compound	functional	remark	migration barrier of the interstitial C (along [001]) [eV]	migration barrier of the interstitial C (along [1-50]) [eV]
C diffusion along the Σ13 (510)[001] symmetric tilt grain boundary in fcc Cu	DFT-r2SCAN	this method missed its lab check	0.62	1.50